Computed values

In$_{2}$O$_{3}$ in the amorphous phase, In atom (neighbours O at 2.04, 2.14, 2.18, 2.19 and 2.20 Å; nearest metal In at 3.23 Å; 2.89 Å from the defect) at interstitial H (charge +1; as a hydroxyl; nearest metals In at 2.5 Å, In at 2.5 Å, In at 2.7 Å, In at 2.8 Å and In at 2.9 Å) by LAK on r2SCAN geometries (remark: such values missed their lab check, which had only other elements; a learned potential made the glass) → C_Q(¹¹⁵In) 284 MHz, asymmetry parameter of the nuclear quadrupole interaction 0.55
a-InGaZnO$_{4}$ (low density, 5.24 g/cc), In atom (bonded to 6 O; to 5 O without the defect; 2.72 Å from the defect) at interstitial H (charge +1; as a hydroxyl; nearest metals Zn at 2.4 Å, Zn at 2.5 Å, In at 2.7 Å, Ga at 3.5 Å and In at 3.6 Å) by HSE06 on r2SCAN geometries (remark: such values missed their lab check, which had only other elements; a learned potential made the glass) → C_Q(¹¹⁵In) -251 MHz
amorphous In-Ga-Zn oxide (In:Ga:Zn = 1:3:2), In atom (bonded to 6 O; 3.00 Å from the defect) at interstitial H (charge +1; as a hydroxyl; nearest metals Ga at 2.4 Å, Zn at 2.5 Å, Ga at 2.9 Å, In at 3.0 Å and In at 3.0 Å) by r2SCAN (remark: such values missed their lab check, which had only other elements; a learned potential made the glass) → C_Q(¹¹⁵In) 310 MHz, asymmetry parameter of the nuclear quadrupole interaction 0.64
In-Ga-Zn oxide (amorphous, 10:1:1 metal atomic ratio), In atom (bonded to 6 O at 2.08 to 2.37 Å), no defects, quench #1 by LAK on r2SCAN geometries (remark: such values missed their lab check, which had only other elements; a learned potential made the glass) → C_Q(¹¹⁵In) -192 MHz
In-Ga-Zn oxide (amorphous, 3:1:1 metal atomic ratio), In atom (bonded to 5 O; to 6 O without the defect; 3.75 Å from the defect) at an O vacancy holding two H (charge +2; as one H on metal and a hydroxyl; the missing O was bonded to 3 In and 1 Ga; nearest metals Ga at 1.7 Å, In at 2.3 Å, In at 2.6 Å, In at 2.9 Å and In at 3.3 Å) by LAK on r2SCAN geometries (remark: such values missed their lab check, which had only other elements; a learned potential made the glass) → C_Q(¹¹⁵In) 215 MHz
In-Ga-Zn oxide (amorphous, 4:1:1 metal atomic ratio), In atom (bonded to 6 O; 2.16 Å from the defect) at an O vacancy (charge +2; the missing O was bonded to 2 In and 1 Ga; nearest metals In at 2.1 Å, In at 2.2 Å, Ga at 2.2 Å, In at 3.2 Å and In at 3.9 Å) by LAK on r2SCAN geometries (remark: such values missed their lab check, which had only other elements; a learned potential made the glass) → C_Q(¹¹⁵In) 202 MHz
In-Ga-Zn oxide (amorphous, 2:2:1 metal atomic ratio), In atom (bonded to 5 O at 2.07 to 2.18 Å), no defects, quench #6 by LAK on r2SCAN geometries (remark: such values missed their lab check, which had only other elements; a learned potential made the glass) → C_Q(¹¹⁵In) 247 MHz
In-Ga-Zn oxide (amorphous, 3:1:2 metal atomic ratio), In atom (bonded to 6 O at 2.08 to 2.60 Å), no defects, quench #4 by LAK on r2SCAN geometries (remark: such values missed their lab check, which had only other elements; a learned potential made the glass) → C_Q(¹¹⁵In) 216 MHz